Calculated properties

HfZr2SiO8 (C2/m), -3% uniaxial strain along [100], other dimensions held by PET-OMat-S+D3(BJ) (machine-learned potential) → energy difference ΔE with respect to the unstrained lattice 8.288 meV per atom, longitudinal stress in uniaxial tension (+) or compression (−) -7.860 GPa
ordered Mg0.5Zn0.5O (R-3m, #166), ε = +2.4% along [0001], all other strain components zero by rigid-ion Morse (force field) → energy difference ΔE with respect to the unstrained lattice 5.382 meV per atom, longitudinal stress in uniaxial tension (+) or compression (−) 7.656 GPa
ZnHgSeTe (Pmm2, #25), +4.5% (001) biaxial strain, out-of-plane dimension fixed by PBEsol → energy difference ΔE with respect to the unstrained lattice 33.32 meV per atom, average in-plane normal stress (+ tensile, − compressive) 4.031 GPa
WTi2V2C5 (R3m), +2.4% biaxial strain in the (0001) plane, other dimensions held by PET-MAD-S 1.6 (machine-learned potential) → energy difference ΔE with respect to the unstrained lattice 19.75 meV per atom, average in-plane normal stress (+ tensile, − compressive) 12.98 GPa
gallium nitride (GaN), (0001) in-plane biaxial strain of -1% by rSCAN → energy difference ΔE with respect to the unstrained lattice 3.694 meV per atom, average in-plane normal stress (+ tensile, − compressive) -4.786 GPa
La2PbHfO6 (R-3), +3% biaxial strain in the (0001) plane, other dimensions held by PET-MAD-S 1.6 (machine-learned potential) → energy difference ΔE with respect to the unstrained lattice 25.80 meV per atom, average in-plane normal stress (+ tensile, − compressive) 7.972 GPa
ordered In0.25Ga0.75P (R3m, #160), uniaxial strain ∥ [1-100]: +2.4% by GFN1-xTB (tight binding) → energy difference ΔE with respect to the unstrained lattice 3.905 meV per atom, longitudinal stress in uniaxial tension (+) or compression (−) 2.263 GPa
zircon-type yttrium arsenate (I41/amd, #141), uniaxial strain ∥ [100]: -0.8% by PET-MAD-S 1.6+D3(BJ) (machine-learned potential) → energy difference ΔE with respect to the unstrained lattice 0.576 meV per atom, longitudinal stress in uniaxial tension (+) or compression (−) -1.813 GPa
GaAlP2 (R3m), -3% uniaxial strain along [1-100] by PET-OMAD-S (machine-learned potential) → energy difference ΔE with respect to the unstrained lattice 6.739 meV per atom, longitudinal stress in uniaxial tension (+) or compression (−) -3.493 GPa
ordered CdSe0.4Te0.6 (I-4m2, #119), under +3.6% shear between [110] and [001] by bond-order (force field) → energy difference ΔE with respect to the unstrained lattice 2.970 meV per atom, shear component of the stress tensor 0.862 GPa
B2NP (R3m), -1.6% biaxial strain in the (0001) plane by GFN1-xTB (tight binding) → energy difference ΔE with respect to the unstrained lattice 7.071 meV per atom, average in-plane normal stress (+ tensile, − compressive) -8.186 GPa
YCrO3 (R-3c), -1% biaxial strain in the (0001) plane by PET-OMat-S (machine-learned potential) → energy difference ΔE with respect to the unstrained lattice 2.089 meV per atom, average in-plane normal stress (+ tensile, − compressive) -3.325 GPa
FeCoSn2 (P6/mmm, #191), (0001) in-plane biaxial strain of +3.6% by PBE (remark: doubtful) → energy difference ΔE with respect to the unstrained lattice 33.30 meV per atom
alpha-quartz silica, +2.4% (0001) biaxial strain, out-of-plane dimension fixed by PBE → energy difference ΔE with respect to the unstrained lattice 2.921 meV per atom, average in-plane normal stress (+ tensile, − compressive) 1.765 GPa
Ba2SrTi3O9 (Pmm2, #25), uniaxial strain ∥ [100]: -1% by PBE → energy difference ΔE with respect to the unstrained lattice 0.769 meV per atom, longitudinal stress in uniaxial tension (+) or compression (−) -1.878 GPa
zirconium silicate (ZrSiO4) (P63mc, #186), (0001) in-plane biaxial strain of +3% by SevenNet-0 (machine-learned potential) → energy difference ΔE with respect to the unstrained lattice 15.89 meV per atom, average in-plane normal stress (+ tensile, − compressive) 3.675 GPa
Cd2HgS3 (Imm2, #44), (001) in-plane biaxial strain of -0.75% by MACE-MPA-0+D3(BJ) (machine-learned potential) → energy difference ΔE with respect to the unstrained lattice 0.258 meV per atom, average in-plane normal stress (+ tensile, − compressive) -0.218 GPa
ScGaAl2N4 (P-42m, #111), +1.6% (001) biaxial strain, out-of-plane dimension fixed by PBEsol → energy difference ΔE with respect to the unstrained lattice 6.716 meV per atom, average in-plane normal stress (+ tensile, − compressive) 5.801 GPa
Mg2ZnO3 (P-3m1, #164), -2.4% (0001) biaxial strain, out-of-plane dimension fixed by PET-OMat-S (machine-learned potential) → energy difference ΔE with respect to the unstrained lattice 14.52 meV per atom, average in-plane normal stress (+ tensile, − compressive) -10.41 GPa
gallium phosphide (GaP) (R-3m, #166), (0001) in-plane biaxial strain of +3.6% by GFN1-xTB (tight binding) → energy difference ΔE with respect to the unstrained lattice 18.28 meV per atom, average in-plane normal stress (+ tensile, − compressive) 3.151 GPa
TiBiRu2O6 (R3, #146), (11-20) in-plane biaxial strain of +2% by MACE-MPA-0 (machine-learned potential) → energy difference ΔE with respect to the unstrained lattice 2.982 meV per atom, average in-plane normal stress (+ tensile, − compressive) 2.293 GPa
YInSc5N7 (Cm, #8), +2% (001) biaxial strain, out-of-plane dimension fixed by PET-OMAD-S (machine-learned potential) → energy difference ΔE with respect to the unstrained lattice 12.95 meV per atom, average in-plane normal stress (+ tensile, − compressive) 8.404 GPa
TaW6 (C2/m, #12), (001) in-plane biaxial strain of -2.4% by r2SCAN (remark: doubtful) → energy difference ΔE with respect to the unstrained lattice 33.28 meV per atom
magnesium metagermanate (MgGeO3) (C2/m, #12), uniaxial strain ∥ [100]: -0.75% by PET-MAD-S 1.6 (machine-learned potential) → energy difference ΔE with respect to the unstrained lattice 0.252 meV per atom, longitudinal stress in uniaxial tension (+) or compression (−) -0.990 GPa
CoAl3 (Pm-3m, #221), uniaxial strain ∥ [111]: +1.5% by CHGNet 0.3.0 (machine-learned potential) → energy difference ΔE with respect to the unstrained lattice 0.955 meV per atom, longitudinal stress in uniaxial tension (+) or compression (−) 1.534 GPa
ordered Ge0.6Si0.4 (R-3m, #166), (0001) in-plane biaxial strain of +1.2% by PET-OMAD-S (machine-learned potential) → energy difference ΔE with respect to the unstrained lattice 3.110 meV per atom, average in-plane normal stress (+ tensile, − compressive) 1.903 GPa
Hf2ZrVO8 (Cmmm), -3.6% biaxial strain in the (001) plane, other dimensions held by MACE-MPA-0 (machine-learned potential) → energy difference ΔE with respect to the unstrained lattice 43.49 meV per atom, average in-plane normal stress (+ tensile, − compressive) -17.25 GPa
HfTiS2Se2, freestanding sheet, -0.8% in-plane biaxial strain by PET-OMat-S (machine-learned potential) → energy difference ΔE with respect to the unstrained lattice 1.203 meV per atom, average in-plane stress (tensile positive) -0.665 N/m
ordered ZnS0.5Se0.5 (P3m1, #156), uniaxial strain ∥ [0001]: -2.25% by PBEsol → energy difference ΔE with respect to the unstrained lattice 3.922 meV per atom, longitudinal stress in uniaxial tension (+) or compression (−) -2.604 GPa
hafnium oxide (HfO2) (P42/nmc, #137), uniaxial strain ∥ [100]: +1.6% by r2SCAN → energy difference ΔE with respect to the unstrained lattice 2.064 meV per atom, longitudinal stress in uniaxial tension (+) or compression (−) 3.722 GPa
Ir2RhNiAl4 (P4mm, #99), (001) in-plane biaxial strain of +1.5% by SevenNet-0 (machine-learned potential) → energy difference ΔE with respect to the unstrained lattice 3.472 meV per atom, average in-plane normal stress (+ tensile, − compressive) 2.939 GPa
CdI2-type magnesium iodide (P-3m1, #164), (0001) in-plane biaxial strain of +0.8% by rVV10 → energy difference ΔE with respect to the unstrained lattice 0.763 meV per atom, average in-plane normal stress (+ tensile, − compressive) 0.438 GPa